compound, symmetry, case, method, DOS within ~0.4 eV of EF [states/eV per atom]
NiRh2S4, I41/amd, "P substituting for S, 1 in 16", GGA-PBEsol, 0.510